crystal, space group, case, theory, result
α-BeO, -, "temperature: 300, bands: hse06, carriers: holes, doping: 19", r2SCAN's bands fitted to HSE06's (with spin-orbit coupling), "band gap of the bands used, in HSE06 with spin-orbit coupling 9.57 eV"
KAuTe2, P4/mbm, -, DD-r2SCANH with spin-orbit coupling, theoretical band gap 1.08 eV
BaSn, Pm-3m, -, DFT-r2SCAN, share of sunlight that a flat surface absorbs 37 %; plasmonic quality −ε1/ε2 at 532 nm 0.42; reflectance at 532 nm 46 %; transmittance of daylight through a film 10 nm thick 51 %; contrast of the reflectance between polarisations at 532 nm 0 points
SrGa2AsH2, P1, -, a fit to the RPA's screening (on r2SCAN's bands), inverse range of the screening 1.16 Å⁻¹
Y2Cu, Pnma, -, DFT-r2SCAN, density 5.39 g/cm³; energy above competing phases 3 meV/atom; cohesive energy 4.20 eV/atom; states at Fermi level 0.80 per eV per atom
PbTe, P63/mmc, "temperature: 600, bands: hse06", "Boltzmann transport at a constant relaxation time (r2SCAN's bands fitted to HSE06's, with spin-orbit coupling)", Seebeck coefficient without doping at 600 K -16 μV/K
Tl4BaV2O8, I41/a, -, r2SCAN+rVV10, density 7.18 g/cm³; cohesive energy 5.04 eV/atom
K3AlF6, Fm-3m, -, DFT-r2SCAN, density 2.75 g/cm³; energy above competing phases 18 meV/atom; cohesive energy 4.56 eV/atom